## am-InGaZnO₄, O atom (bonded to 2 In, 1 Ga and 1 Zn; 2.94 Å from the defect) at an O vacancy holding two H (charge +2; as one H on metal and a hydroxyl; the missing O was bonded to 1 In and 2 Ga; nearest metals Ga at 1.9 Å, Ga at 2.1 Å, In at 2.3 Å, Zn at 2.9 Å and Zn at 3.1 Å)
HSE06 on r2SCAN geometries results
remark: such values missed their lab check; a learned potential made the glass; includes a lasting rearrangement of the glass
NQCC C_Q for ¹⁷O: -1.56 MHz

## zinc-blende InP in F-43m, Ga on P's site, net spin 2 μB at charge 0 and 1 μB at charge -1
DFT-HSE06 results
remark: the spin is unsure; the carrier changes its orbital on the way; from an extrapolated curve; such barriers missed their lab check, and real ones can be far lower
classical electron capture barrier at charge 0 from the configuration coordinate diagram: 0.06 eV
hole capture barrier Eb (classical, CCD, initial charge state q = -1): 0.38 eV

## amorphous HfO2 with 6.7 OH per nm², reaction O-[C4H12NSi]* + Hf(OtBu)4 → O-Hf(OtBu)3* + [C4H12NSi]OtBu (Hf(OtBu)4 = tetrakis(tert-butoxo)hafnium) at a full inhibitor layer of bis(dimethylamino)dimethylsilane (bound by SiMe2(NMe2)2 + H* → SiC4H12N* + C2H7N; 1.7 per nm²), less one molecule per cell,, 1.19 nm² cell
HSE06-D3(BJ)//r2SCAN+rVV10 results
remark: not checked against measurements; crowded by its periodic images; from a constrained structure, not a true saddle; one patch of a glass that a learned potential made
activation barrier relative to the adsorbed state: 1.58 eV

## missing O atom near the interface of amorphous Al₂O₃ with amorphous In₃GaZn₂O₈, layer: amorphous In₃GaZn₂O₈, distance from interface 1: 3.9 Å, bonded atoms: 1 Ga + 2 In + 1 Zn, Fermi level: VBM of a-In₃GaZn₂O₈, reference: O₂ molecules
DFT-r2SCAN results
remark: one site in one model; the defect moves or rebonds away from this site; not converged with the cell's size; a lower structure may be missing; not checked against measurements
formation energy (q = +2): -0.79 eV